With DFT (PBEsol), we obtain for ordered Hf0.5Zr0.5Se2 in #14 a formation energy from the elements of -1.20 eV atom⁻¹.

With SevenNet-l3i5 (machine-learned potential), we obtain for Ni2GeSi in P21 a formation energy from the elements of -0.31 eV atom⁻¹.

With RPBE, we obtain for PbCd2S3 in #9 (Cc order) a formation energy from the elements of -0.53 eV atom⁻¹.

With WC, we obtain for ordered Zr0.25Ti0.75Si0.5Ge0.5 in #25 a formation energy from the elements of -0.56 eV atom⁻¹.